amorphous In-Ga-Zn-O (In:Ga:Zn = 4:1:1), nearest metal to an H on metal at an O vacancy holding one H (charge -1; with two electrons trapped on metals) | LAK on r2SCAN geometries (remark: such values missed their lab check; a learned potential made the glass; most sites may ionize in a larger cell; some sites include a lasting rearrangement of the glass; most sites are probably less stable than at charge +1) | zinc-67 quadrupolar coupling magnitude C_Q averaged across 6 sites where the atom is zinc: 23.6 MHz | min abs(C_Q) of ⁶⁷Zn over 6 sites where the atom is Zn: 18.4 MHz | maximum magnitude of the ⁶⁷Zn quadrupolar coupling constant C_Q over 6 sites where that atom is Zn: 33.1 MHz | 1σ width of the distribution of zinc-67 quadrupolar coupling (C_Q) magnitudes over 6 Zn sites: 5.5 MHz
amorphous InGaZnO₄ with a low mass density of 4.75 g cm⁻³, nearest metal to an H on metal at an O vacancy holding one H (charge -1; with two electrons trapped on metals) | LAK on r2SCAN geometries (remark: such values missed their lab check; a learned potential made the glass; some sites may ionize in a larger cell; most sites are probably less stable than at charge +1) | zinc-67 quadrupolar coupling magnitude C_Q averaged across 5 sites where the atom is zinc: 31.7 MHz | min abs(C_Q) of ⁶⁷Zn over 5 sites where the atom is Zn: 18.7 MHz | maximum magnitude of the ⁶⁷Zn quadrupolar coupling constant C_Q over 5 sites where that atom is Zn: 52.0 MHz | 1σ width of the distribution of zinc-67 quadrupolar coupling (C_Q) magnitudes over 5 Zn sites: 13.3 MHz
amorphous oxide of In and Zn in the atomic ratio 1:5, metal atom (of those within 4 Å) whose 1s level changes most at an O vacancy (charge +2) | HSE06 on r2SCAN geometries (remark: such values missed their lab check; a learned potential made the glass; some sites aren't minima in HSE06; some sites include a lasting rearrangement of the glass) | zinc-67 quadrupolar coupling magnitude C_Q averaged across 24 sites where the atom is zinc: 44.7 MHz | min abs(C_Q) of ⁶⁷Zn over 24 sites where the atom is Zn: 12.3 MHz | maximum magnitude of the ⁶⁷Zn quadrupolar coupling constant C_Q over 24 sites where that atom is Zn: 59.4 MHz | 1σ width of the distribution of zinc-67 quadrupolar coupling (C_Q) magnitudes over 24 Zn sites: 14.5 MHz | ⟨abs(C_Q)⟩ of ⁶⁷Zn over 16 sites bonded to 3 O: 53.4 MHz | ⟨abs(C_Q)⟩ of ⁶⁷Zn over 8 sites bonded to 4 O: 27.3 MHz
amorphous oxide of In and Zn in the atomic ratio 2:1, metal with a share of the trapped electrons at interstitial H (charge -1; with two electrons trapped on metals) | LAK on r2SCAN geometries (remark: such values missed their lab check; a learned potential made the glass; most sites may ionize in a larger cell; some sites aren't minima in HSE06; some sites include a lasting rearrangement of the glass; most sites are probably less stable than at charge +1) | zinc-67 quadrupolar coupling magnitude C_Q averaged across 6 sites where the atom is zinc: 21.7 MHz | min abs(C_Q) of ⁶⁷Zn over 6 sites where the atom is Zn: 14.7 MHz | maximum magnitude of the ⁶⁷Zn quadrupolar coupling constant C_Q over 6 sites where that atom is Zn: 30.0 MHz | 1σ width of the distribution of zinc-67 quadrupolar coupling (C_Q) magnitudes over 6 Zn sites: 6.6 MHz
amorphous In-Ga-Zn-O (In:Ga:Zn = 4:2:3), nearest metal to an H on metal at interstitial H (charge -1) | HSE06 on r2SCAN geometries (remark: such values missed their lab check; a learned potential made the glass; some sites include a lasting rearrangement of the glass; most sites probably have a lower form) | zinc-67 quadrupolar coupling magnitude C_Q averaged across 8 sites where the atom is zinc: 21.2 MHz | min abs(C_Q) of ⁶⁷Zn over 8 sites where the atom is Zn: 9.7 MHz | maximum magnitude of the ⁶⁷Zn quadrupolar coupling constant C_Q over 8 sites where that atom is Zn: 34.3 MHz | 1σ width of the distribution of zinc-67 quadrupolar coupling (C_Q) magnitudes over 8 Zn sites: 7.2 MHz | average absolute quadrupolar coupling constant C_Q of Zn-67, 5 sites bonded to 3 O and 1 H: 23.7 MHz
amorphous In-Zn oxide (In:Zn = 1:2), metal with a share of the trapped electrons at an O vacancy (charge 0) | LAK on r2SCAN geometries (remark: such values missed their lab check; a learned potential made the glass; some sites may ionize in a larger cell; some sites aren't minima in HSE06; some sites include a lasting rearrangement of the glass) | zinc-67 quadrupolar coupling magnitude C_Q averaged across 23 sites where the atom is zinc: 24.5 MHz | min abs(C_Q) of ⁶⁷Zn over 23 sites where the atom is Zn: 5.9 MHz | maximum magnitude of the ⁶⁷Zn quadrupolar coupling constant C_Q over 23 sites where that atom is Zn: 55.8 MHz | 1σ width of the distribution of zinc-67 quadrupolar coupling (C_Q) magnitudes over 23 Zn sites: 14.4 MHz | ⟨abs(C_Q)⟩ of ⁶⁷Zn over 3 sites bonded to 2 O: 42.2 MHz | ⟨abs(C_Q)⟩ of ⁶⁷Zn over 19 sites bonded to 3 O: 21.2 MHz
amorphous oxide of Ga and Zn in the atomic ratio 1:1, metal atom (of those within 4 Å) whose 1s level changes most at interstitial H (charge +1) | LAK on r2SCAN geometries (remark: such values missed their lab check; a learned potential made the glass; some sites include a lasting rearrangement of the glass) | zinc-67 quadrupolar coupling magnitude C_Q averaged across 14 sites where the atom is zinc: 29.9 MHz | min abs(C_Q) of ⁶⁷Zn over 14 sites where the atom is Zn: 12.4 MHz | maximum magnitude of the ⁶⁷Zn quadrupolar coupling constant C_Q over 14 sites where that atom is Zn: 50.7 MHz | 1σ width of the distribution of zinc-67 quadrupolar coupling (C_Q) magnitudes over 14 Zn sites: 12.2 MHz | ⁷¹Ga QCC magnitude (C_Q), avg. of 18 sites where the metal is Ga: 16.2 MHz | lowest gallium-71 quadrupolar coupling magnitude C_Q across 18 sites where the atom is gallium: 4.7 MHz
amorphous In-Ga-Zn-O (In:Ga:Zn = 1:1:2), nearest metal to an H on metal at an O vacancy holding one H (charge -1; with two electrons trapped on metals) | HSE06 on r2SCAN geometries (remark: such values missed their lab check; a learned potential made the glass; some sites may ionize in a larger cell; some sites include a lasting rearrangement of the glass; most sites are probably less stable than at charge +1) | zinc-67 quadrupolar coupling magnitude C_Q averaged across 18 sites where the atom is zinc: 21.3 MHz | min abs(C_Q) of ⁶⁷Zn over 18 sites where the atom is Zn: 10.8 MHz | maximum magnitude of the ⁶⁷Zn quadrupolar coupling constant C_Q over 18 sites where that atom is Zn: 37.8 MHz | 1σ width of the distribution of zinc-67 quadrupolar coupling (C_Q) magnitudes over 18 Zn sites: 5.7 MHz